DFT results

amorphous InGaZnO4, O atom (bonded to 2 In and 1 Ga; 3.06 Å from the defect) at interstitial H (charge +1; as a hydroxyl; nearest metals In at 2.4 Å, In at 2.6 Å, Ga at 2.9 Å, In at 3.0 Å and Ga at 3.1 Å) by HSE06 on r2SCAN geometries (remark: such values missed their lab check; a learned potential made the glass) → quadrupole coupling C_Q of ¹⁷O -4.12 MHz
amorphous mixed oxide of indium, gallium and zinc in the atomic proportions 1:1:2, O atom (bonded to 1 In, 1 Ga and 1 Zn; 3.23 Å from the defect) at an O vacancy (charge 0; the missing O was bonded to 1 In, 1 Ga and 1 Zn; nearest metals Ga at 1.4 Å, In at 1.8 Å, Zn at 2.4 Å, Zn at 3.2 Å and Zn at 3.3 Å) by LAK on r2SCAN geometries (remark: such values missed their lab check; a learned potential made the glass) → quadrupole coupling C_Q of ¹⁷O 5.01 MHz